Computed values

Calculations on the (001) monoclinic C₁₂H₈Cl₂N₄Ni surface (space group P2₁/c) (N-terminated, with C beneath, from the bulk band edges) with r2SCAN+rVV10 yield an electron affinity of 4.86 eV.
With r2SCAN+rVV10 with HSE06 band edges, we obtain for Co on Ga's site in GaAlSb2 (space group P-4m2) (in the growth that favours it most) a ΔEf(q = 0) with the Fermi energy at the VBM of 2.01 eV, a ΔEf(q = -1) with the Fermi energy at the VBM of 2.10 eV and a ΔEf(q = -2) with the Fermi energy at the VBM of 3.34 eV.